Calculated properties

PBEsol gives a (100) film of InGaAs2 (about 12 Å thick ({11-20} on the underlying hexagonal axes), with N for the outermost As) an ionization energy of 4.93 eV.

LDA gives the cubic HfOS (001) surface (space group P2₁3) (thickness t = 5.6 Å) an ionization energy of 5.82 eV.

HSE06 gives the orthorhombic Ge₂Si (100) surface (space group Pmn2₁) (H-passivated thin film, t = 7.8 Å) an ionization energy of 4.95 eV.

RPBE predicts that Si at the Bi position in a sheet of BiTeI (25% Si-doped, at an in-plane biaxial strain of +0.75%) (remark: doubtful) has an ionization energy of 5.10 eV.